Computed values

Q: What does PBEsol on HSE06 geometries give for the complex formed by a Ca atom occupying a Hf lattice site and a C atom occupying an O lattice site (Ca_Hf–C_O) in monoclinic HfO2 in P21/c, monoclinic (charge 0, spin 1, on the O site with 3 Hf at a mean 2.08 Å, about C1 symmetry, nucleus: Hf with 6 O at 2.10 to 2.17 Å and 1 C at 2.34 Å, 2.34 Å from the atom with the most spin) (remark: the isotropic part lacks core polarization)?
A: The isotropic component of the ¹⁷⁷Hf hyperfine tensor is 51.6 MHz and the axial part (A∥ − A_iso)/2 of the ¹⁷⁷Hf hyperfine tensor is 5.21 MHz.

Task: estimate the HSE06 result for the complex formed by a N atom occupying an O lattice site and an Al atom occupying a Si lattice site (N_O–Al_Si) in tetragonal HfSiO4 in I41/amd, tetragonal (charge +3, spin 1/2, about C1 symmetry, nucleus: Hf with 8 O at 2.07 to 2.64 Å, 3.44 Å from the atom with the most spin) (remark: the isotropic part lacks core polarization).
Answer: isotropic component of the ¹⁷⁷Hf hyperfine tensor 5.26 MHz and axial part (A∥ − A_iso)/2 of the ¹⁷⁷Hf hyperfine tensor 1.33 MHz

Task: estimate the r2SCAN on HSE06 geometries result for the complex formed by an Y atom occupying a Hf lattice site and a W atom occupying a Hf lattice site (Y_Hf–W_Hf) in ordered Hf0.5Zr0.5O2 in Pc, monoclinic (polar orthorhombic phase, Hf and Zr in alternate (001) planes, charge 0, spin 1/2, about C1 symmetry, nucleus: Hf with 7 O at 2.08 to 2.22 Å, 3.75 Å from the atom with the most spin) (remark: hardly checked against measurements for such a metal; the isotropic part lacks core polarization).
Answer: isotropic component of the ¹⁷⁷Hf hyperfine tensor 1.59 MHz and axial part (A∥ − A_iso)/2 of the ¹⁷⁷Hf hyperfine tensor 0.25 MHz